cubic BN (F-43m, no. 216), point defect Co_i, lowest-energy structure on the migration pathway by PBEsol (remark: a rival form or path lies close; not checked against measurements) -> relaxation volume in charge state 0 15.9 Å^3